{"compound": "CrMn2Pd", "space_group": "Cmcm", "method": "r2SCAN", "volume [Å³ per atom]": 14.7}
{"compound": "CuTiO₂", "space_group": "Pmma", "method": "r²SCAN+U", "volume [Å³ per atom]": 11.6}
{"compound": "Zn₁₁Ga₂O₁₄", "space_group": "R3m", "system": "NSP calculation", "method": "r²SCAN+U", "volume [Å³ per atom]": 11.5}
{"compound": "PbGeTe₂", "space_group": "Fd-3m", "method": "r²SCAN+rVV10", "volume [Å³ per atom]": 30.1}
{"compound": "Zr₂TiN₄", "space_group": "Pnma", "method": "r2SCAN", "volume [Å³ per atom]": 11.4}
{"compound": "Na₂TcPb", "space_group": "P4/nmm", "method": "r2SCAN", "volume [Å³ per atom]": 26.1}
{"compound": "SrYAlTiO₆", "space_group": "Pc", "method": "r2SCAN", "volume [Å³ per atom]": 11.0}
{"compound": "SrAgAuGe", "space_group": "Pmm2", "method": "r2SCAN", "volume [Å³ per atom]": 23.2}
{"compound": "GaReI₆", "space_group": "P-1", "method": "r²SCAN+rVV10", "volume [Å³ per atom]": 40.2}
{"compound": "W₂Au₃P₅", "space_group": "Pmn2₁", "method": "r²SCAN+rVV10", "volume [Å³ per atom]": 15.8}
{"compound": "BiB₄N₄", "space_group": "R-3m", "method": "vdW-DF3-opt2", "volume [Å³ per atom]": 13.9}
{"compound": "HfTaCrMn₂SiH₃", "space_group": "Cm", "method": "r2SCAN", "volume [Å³ per atom]": 10.4}
{"compound": "Sr₃Al₂O₆", "space_group": "I4/mmm", "method": "r2SCAN", "volume [Å³ per atom]": 12.9}
{"compound": "V₃Mn₂Fe", "space_group": "P-3m1", "method": "PBEsol", "volume [Å³ per atom]": 11.4}
{"compound": "LiMgGe₃N₅", "space_group": "P2₁", "system": "NSP calculation", "method": "r2SCAN", "volume [Å³ per atom]": 11.3}
{"compound": "Sr₅V₆O₁₈", "space_group": "Cmmm", "system": "NSP calculation", "method": "r2SCAN", "volume [Å³ per atom]": 11.3}
{"compound": "Mg2Ti(CN2)N2", "space_group": "C2/c", "method": "r²SCAN+rVV10", "volume [Å³ per atom]": 10.0}
{"compound": "InGaS₃", "space_group": "P6₁", "method": "r²SCAN+rVV10", "volume [Å³ per atom]": 23.3}
{"compound": "Cr₃Te₄", "space_group": "C2/m", "method": "r2SCAN", "volume [Å³ per atom]": 25.1}
{"compound": "GeTc₂O₆", "space_group": "C2/m", "method": "HSE06", "volume [Å³ per atom]": 9.9}
{"compound": "BaSrHf₂N₄", "space_group": "Cmc2₁", "method": "r2SCAN", "volume [Å³ per atom]": 19.4}
{"compound": "Zn3In2N4", "space_group": "P63/mmc", "method": "r²SCAN+rVV10", "volume [Å³ per atom]": 13.4}
{"compound": "K₅NaHg₃PbSn₂", "space_group": "Ama2", "method": "r²SCAN+rVV10", "volume [Å³ per atom]": 35.4}
{"compound": "Mn2Ga6P", "space_group": "R-3m", "method": "r2SCAN", "volume [Å³ per atom]": 18.7}
{"compound": "Pt4Au5P", "space_group": "Cmmm", "method": "r2SCAN", "volume [Å³ per atom]": 16.4}
{"compound": "Ni₃BeSi₄", "space_group": "R-3m", "method": "r2SCAN", "volume [Å³ per atom]": 11.8}
{"compound": "Dy₂PdGeO₆", "space_group": "P-1", "method": "r2SCAN", "volume [Å³ per atom]": 11.8}
{"compound": "Cu₃GaO₆", "space_group": "C2/m", "method": "r2SCAN", "volume [Å³ per atom]": 11.1}
{"compound": "In3O4", "space_group": "Immm", "method": "r2SCAN", "volume [Å³ per atom]": 14.8}
{"compound": "HfTa₂W₄", "space_group": "R-3m", "method": "PBEsol", "volume [Å³ per atom]": 17.6}
{"compound": "SrZr₂VN₅", "space_group": "P6₃/mmc", "method": "r2SCAN", "volume [Å³ per atom]": 12.7}
{"compound": "Y2Mn2Te5", "space_group": "C2/m", "method": "r²SCAN+rVV10", "volume [Å³ per atom]": 33.0}